Computed values

Q: What does PBEsol on rescaled r²SCAN geometries give for an extra C atom in amorphous W64B20N16 (in one cell, at the most stable site, with nearby atoms W 2.12, W 2.12, W 2.13, W 2.13, W 2.21, W 2.21 Å away, without zero-point energy) (remark: not checked against measurements; a cell of the glass isn't fully settled; a learned potential made the glass)?
A: The E_s at the most stable site per atom (diamond reference) is -0.32 eV.

Task: estimate the PBEsol on rescaled r²SCAN geometries result for one additional Ar atom incorporated in an amorphous TiSi matrix (in one cell, at the most stable site, with nearby atoms Ti 2.63, Ti 3.04, Ti 3.14, Ti 3.18, Ti 3.26 Å away, without zero-point energy) (remark: not checked against measurements; a most stable site has a host atom moved to another place, and a lower one may have been missed; a learned potential made the glass).
Answer: E_sol per atom at the most stable site, Ar gas reference 4.41 eV

Task: estimate the r2SCAN meta-GGA result for one additional Cl atom incorporated in an amorphous Ta₅₀Si₂₀N₃₀ matrix (in one cell, at the most stable site, with nearby atoms Ta 2.48, Ta 2.48, Ta 2.55, N 2.75, N 2.78, N 2.81, Ta 2.89, Ta 3.04 Å away, without zero-point energy) (remark: not checked against measurements; a site's energy may be too low, if the glass itself settled; a most stable site has a host atom moved to another place, and a lower one may have been missed; a learned potential made the glass).
Answer: energy of solution per solute atom at the most favorable site with respect to gas-phase Cl₂ -0.14 eV

Q: What does r2SCAN meta-GGA give for one additional O atom incorporated in an amorphous Ti₄₇N₃₃O₂₀ matrix (in one cell, at the most stable site, with nearby atoms Ti 1.88, Ti 1.92, Ti 2.02, Ti 2.09 Å away, without zero-point energy) (remark: not checked against measurements; a learned potential made the glass)?
A: The ΔE_sol per atom from triplet O₂(g) at the lowest-energy site is -4.85 eV.